crystal; space group; system; functional; remark; result
Au4Ca4BiSb3; P-43m; -; PET-MAD-S 1.6 (machine-learned potential); -; "VRH shear modulus G 30.17 GPa; VRH-averaged elastic modulus E 77.00 GPa; highest zone-center phonon frequency of the computed cell 208.6 1/cm; ΔE_mix vs. F-43m AuCaBi and F-43m AuCaSb 1.227 meV per atom; ν_VRH 0.276; speed of sound (longitudinal, polycrystalline) 3.487 km s⁻¹"
Ga2Ir2Sc; I4/mmm, tetragonal; -; OFR2; -; near-Fermi-level density of states (DOS, window half-width ≈ 0.2 eV) 0.482 states/eV per atom
Li2Nb2Se3S; P3m1; -1.5% uniaxial strain along [11-20]; r2SCAN meta-GGA; without LO-TO splitting; ω_max(Γ) 419 1/cm
Al4NPAs2; P-4m2; -; HSE06 hybrid DFT; -; calculated minimum direct energy gap 1.460 eV
GaIr2Zr; I4/mmm, tetragonal; lattice fixed to that of TiIr2Ga; MS1; -; "near-Fermi-level density of states (DOS, window half-width ≈ 0.2 eV) 0.210 states/eV per atom; Fermi-surface average of vF 8.911 10⁵ m/s"
RuTi2Zn; P4/mmm, tetragonal; +2% [001] uniaxial strain, lateral dimensions fixed; r2SCAN meta-GGA; without LO-TO splitting; ω_max(Γ) 302 1/cm
SrLaAgS3; C2/m; -; r2SCAN meta-GGA; -; ΔHf -1.9 eV per atom
Cd3Se4Zn; I-42m, tetragonal; -; r2SCAN0; -; calculated minimum direct energy gap 2.602 eV
F6PdPt; R-3, rhombohedral; -; SG4; -; near-Fermi-level density of states (DOS, window half-width ≈ 0.2 eV) 1.114 states/eV per atom
GaInV10; C2/m, monoclinic; -; SG4; -; near-Fermi-level density of states (DOS, window half-width ≈ 0.4 eV) 0.996 states/eV per atom
InSb-IV; Cmcm, orthorhombic; +2.4% [100] uniaxial strain, lateral dimensions fixed; DFT (PBEsol); -; minimum optical phonon frequency ω_min at the Γ point (imaginary modes negative) 17.05 1/cm
In4S3Se; Cm, monoclinic; -; r2SCAN50; -; calculated VBM–CBM gap 3.7 eV